Simulation summary

tetragonal La2Ag3Al4Sn (space group P-4m2, tetragonal) / r²SCAN / avg. Bader charge (La) 1.47 e / avg. Bader charge (Ag) -1.80 e / avg. Bader charge (Al) 0.91 e / avg. Bader charge (Sn) -1.19 e
Cu2PdAlSe4 (space group I-42m) / r²SCAN / avg. Bader charge (Cu) 0.48 e / avg. Bader charge (Pd) 0.19 e / avg. Bader charge (Al) 2.18 e / avg. Bader charge (Se) -0.83 e